First-principles data

Calculations on CoTa4Si (Cmmm, No. 65) with r²SCAN yield a resistivity at 300 K of a square wire 8 nm wide in r2SCAN of 134.6 μΩ cm.